DFT results

rev-vdW-DF2 run on Cu(CF3C(O)CC(CF3)O)(cod) adsorbed on Al/Cu-terminated θ-CuAl2(101), cod: 1,5-cyclooctadiene (remark: some starts fell apart, so it may be short-lived) finished: longest intra-adsorbate Cu-C bond length = 2.35 angstrom, longest intra-adsorbate O-C bond length = 1.47 angstrom, Cu–O bond length in the adsorbate = 2.21 angstrom, longest intra-adsorbate C-F bond length = 1.38 angstrom